Computed values

Formula; Space group; Case; Theory; Remark; Effective mass of electrons [m_e]; expt.
SnCdS2; -; sheet, on the lattice of SnCdSe2; DFT (r2SCAN); -; 0.39; -
CaHfKNbO₆; F-43m; -; DFT (r2SCAN); -; 0.52; -
pyrochlore scandium disilicate; Fd-3m; P = 6 GPa; DFT-PBEsol; -; 1.67; -
K₂NbO₆Ta; P4/mmm; +1.5% shear, axes [110] and [001]; DFT-PBEsol; doubtful; 0.40; -
CdIn₄MgS₈; F-43m; -; DFT (r2SCAN); -; 0.17; -
Na4LiF5; I4/mmm; -; DFT-PBEsol; -; 0.62; -
CsCu2Br3; Cmcm; on the lattice of CsCu2I3; AM05; -; 0.36; -
GeSi3O8; C2/m; -1% uniaxial strain along [001]; DFT (LDA); -; 0.49; -
Ge₃O₈Sn; Cmmm; -1.5% [001] uniaxial strain; DFT-PBEsol; -; 0.18; -
S₃SeTeZn₅; Imm2; -0.5% (001) biaxial strain; DFT (r2SCAN); -; 0.16; -
Li2GeS3; Cc; -; DFT-PBE; doubtful; 0.63; -
MgSnO2; P4mm; -; PBE+D3(BJ); -; 0.51; -
CaMgBiF; P4/nmm; -; optB88-vdW; -; 0.68; -
scandium chloride; -; 2D sheet, lattice parameters set to FeCl₃ values; LDA+U; -; 1.10; -
h-boron nitride; P6₃/mmc; under uniaxial strain of +1.6% in the [1-100] direction, other dimensions fixed; rev-vdW-DF2; -; 0.52; -
Ca2SrP2O8; R-3m; +1.2% uniaxial strain along [0001]; DFT-PBEsol; -; 1.38; -
NbO₅Ta; P2₁/m; -; DFT-PBE; doubtful; 0.43; -
magnesium titanate; R-3c; -; DFT-PBEsol; doubtful; 0.86; -
TiO2; P3221; +1.5% biaxial strain in the (0001) plane; DFT (r2SCAN); -; 1.20; unstrained TiO2 (anatase, I41/amd): electron mass = 1 m_e (approximate)
Mg₅S₇Zn₂; Immm; -; rSCAN; -; 0.48; -
Ba₂BiO₆Ta; R-3; +1% [0001] uniaxial strain; DFT-PBEsol; -; 0.48; -
In3GaP4; Amm2; at 6 GPa; DFT-PBE; -; 0.09; -
AlAs₂Ga₂Sb; Cm; -; SCAN; -; 0.06; -
CuNaO; I4/mmm; -3% (100) biaxial strain; DFT-PBE; -; 0.62; -
Al₃In₅N₈; P3m1; lattice parameters set to Ga₅Al₃N₈ values; DFT-PBEsol; -; 0.19; -
ZnCdGeSiO6; R3; +3% uniaxial strain along [0001], other dimensions held; DFT-PBEsol; -; 0.25; -
W2TeO9; Cmmm; -; DFT-PBE; doubtful; 0.26; -
cubic Cs3Sb; Fm-3m; -; DFT-PBE; -; 0.15; -
O₂Sc₂Se; I4/mmm; P = 10 GPa; DFT-PBEsol; -; 3.31; -
N₂OTi₂; Cmc2₁; -; DFT-PBEsol; -; 0.91; -
Al₃As₂Sb; Cm; +3% (001) biaxial strain; DFT (r2SCAN); -; 0.38; -
K2Y2S3O; Pm; -; MS2; doubtful; 0.63; -